At the PBEsol + transition-state theory with r2SCAN vibrations level, Sc on Si's site paired with one Si vacancy in ScSi (space group Cmcm, No. 63) (remark: the same calculation in r2SCAN missed its lab check on diffusion in compounds) shows a log10 of the defect's own diffusion coefficient in cm²/s at 300 °C (along a) of -29.7.

At the rev-vdW-DF2 level, the loss of one H atom from adsorbed CH3C(CH)OH to the Ru(10-15) surface, leaving CH3C(CH)O* and H* (remark: this method missed its lab check) shows an activation barrier from the adsorbed reactant of 0.46 eV.